According to r²SCAN with semicore states, an In atom (bonded to 5 O at 2.03 to 2.35 Å) in amorphous In-Zn mixed oxide with a molar In-to-Zn ratio of 1:3 (defect-free, melt-quenched sample 4) (remark: such values missed their lab check, which had only other elements; a learned potential made the glass) has a ¹¹⁵In NQCC (C_Q) of 289 MHz.
According to B2GP-PLYP-D3(BJ)//ωB97X-D3(BJ), gaseous Ni(CO)2(SMe2) (name: dicarbonyl(dimethyl sulfide)nickel) (remark: not checked against measurements; the double hybrid and the other functionals disagree; spin-contaminated; more diffuse functions might bind the anion more) has an adiabatic electron affinity (AEA) of -1.60 eV and an anion VDE of -1.52 eV.